Calculations on cubic double perovskite Ba2YTaO6(111) surface (outermost layer half a plane of Y, subsurface BaO3, from the bulk band edges) with r2SCAN meta-GGA yield an electron affinity χ of -0.87 eV.
With r2SCAN meta-GGA, we obtain for pyrochlore Dy2Sn2O7(110) surface (outermost layer half a plane of O, subsurface half a plane of DySn, half a plane of O and DySnO3, from the bulk band edges) (remark: 4f levels left out) an electron affinity χ of 2.86 eV.
With r2SCAN meta-GGA, we obtain for the (110) surface of Cu2Al2TeSe3 (space group C2) (ending in Cu over Se, from the bulk band edges) an electron affinity χ of 3.71 eV.
With r2SCAN+rVV10, we obtain for monoclinic CaSb2F8(20-1) surface (space group C2/m, no. 12) (outermost layer F, subsurface F and 2 F, from the bulk band edges) an electron affinity χ of 3.04 eV.